At the PBEsol level, Ba3Ca4O7 (Immm) shows a reciprocal of the direction-averaged inverse hole effective mass of 0.866 m₀.
At the r²SCAN+D3(BJ)-ATM level, tetragonal ordered ZnS0.2Se0.8 (No. 119) shows an effective mass of electrons of 0.14 m₀.
According to HSE06, orthorhombic Cd2SrS3 (No. 71) has a min. optical phonon freq. at Γ (imag. as negative) of -57.86 cm^-1.
At the r2SCAN level, cubic Cu3N ([111] axis strained uniaxially by -1.5%) shows a min. optical phonon freq. at Γ (imag. as negative) of 89.68 cm^-1.
At the r2SCAN level, monoclinic ordered Ba1.5Sr0.5GeS4 (No. 6) shows a cell volume per atom of 27.5 Å³ per atom.
At the SG4 level, V2Ru3In (P4/mmm) shows a cell volume per atom of 14.2 Å³ per atom.
At the r2SCAN level, orthorhombic LaNiAl2 (No. 63) shows an intrinsic resistivity at 300 K of 28.8 μΩ·cm.
At the LDA level, tetragonal NbGe2 (No. 139) shows a min. optical phonon freq. at Γ (imag. as negative) of 165.3 cm^-1.
According to PBEsol, TiNiCuAl (F-43m) has a ΔHf of -0.50 eV atom⁻¹.
At the LDA level, trigonal ordered TaReS3.5Se0.5 (No. 156) (remark: doubtful: it includes the strain energy of another functional's geometry) shows a ΔHf of -0.79 eV atom⁻¹.
According to OFR2, tetragonal PtRh4Ti5 (No. 123) has a calculated bandgap energy of 0.00 eV.
At the PBEsol level, rhombohedral Pb2CdSnS4 (No. 166) (remark: doubtful: the gap is so narrow that the bands may be inverted) shows an effective mass of electrons of 0.15 m₀.